Simulation summary

Compound & Symmetry & Method & ⟨q$_{Bader}$⟩(C) [e] & ⟨q$_{Bader}$⟩(H) [e] & ⟨q$_{Bader}$⟩(O) [e] & ⟨q$_{Bader}$⟩(N) [e] \\
\hline
C$_{11}$H$_{16}$N$_4$O$_5$ & P2$_1$, no. 4 & r²SCAN+rVV10 & 0.69 & 0.25 & -1.27 & -1.29 \\